Computed values

At the r2SCAN level, tin-119 Mössbauer spectra of Sr₃In₆Sn₅ (Pmmn, No. 59) shows a mean isomer shift δ with respect to CaSnO₃ or SnO₂ of 2.27 mm/s.
At the r2SCAN level, the 119Sn Mössbauer spectrum of MgRh4Sn3 (I4/mmm) shows a mean isomer shift δ with respect to CaSnO₃ or SnO₂ of 1.38 mm/s.
At the r2SCAN level, the 119Sn Mössbauer spectrum of Ba2Pd4PtSn3 (P-4m2) shows a mean isomer shift δ with respect to CaSnO₃ or SnO₂ of 1.96 mm/s.
According to r2SCAN, tin-119 Mössbauer spectra of BaAl₂Sn₂ (P4/nmm, No. 129) has a mean isomer shift δ with respect to CaSnO₃ or SnO₂ of 2.02 mm/s.
According to r2SCAN, tin-119 Mössbauer spectra of ZrTiNi₂Sn₂ (Pm, No. 6) has a mean isomer shift δ with respect to CaSnO₃ or SnO₂ of 1.52 mm/s.
At the r2SCAN+rVV10 level, tin-119 Mössbauer spectra of TlInSn₂Br₆ (R3, No. 146) shows a mean isomer shift δ with respect to CaSnO₃ or SnO₂ of 3.78 mm/s.
According to r2SCAN, tin-119 Mössbauer spectra of Sr₂Ni₄InSn₃ (P4̄m2, No. 115) has a mean isomer shift δ with respect to CaSnO₃ or SnO₂ of 1.78 mm/s.
According to r2SCAN, tin-119 Mössbauer spectra of SrCuSn₃ (I4mm, No. 107) has a mean isomer shift δ with respect to CaSnO₃ or SnO₂ of 2.26 mm/s.
At the r2SCAN level, the 119Sn Mössbauer spectrum of NbFeSn2 (I4mm) shows a mean isomer shift δ with respect to CaSnO₃ or SnO₂ of 1.89 mm/s.
According to r2SCAN+rVV10, tin-119 Mössbauer spectra of BaSn₃S₆ (P2₁/m, No. 11) has a mean isomer shift δ with respect to CaSnO₃ or SnO₂ of 1.99 mm/s.
According to r2SCAN+rVV10, the 119Sn Mössbauer spectrum of GaSn4Sb5 (R3m) has a mean isomer shift δ with respect to CaSnO₃ or SnO₂ of 2.41 mm/s.
At the r2SCAN level, the 119Sn Mössbauer spectrum of Sr2IrPd3Sn4 (P-4m2) shows a mean isomer shift δ with respect to CaSnO₃ or SnO₂ of 1.79 mm/s.